## Al3WHf2 (R-3m)
MACE-MPA-0 (machine-learned potential) results
formation energy from the elements: -0.4 eV atom⁻¹

## YPd2Si (Pnma)
r2SCAN+SOC results
remark: doubtful: it includes the strain energy of another functional's geometry
formation energy from the elements: -1.0 eV atom⁻¹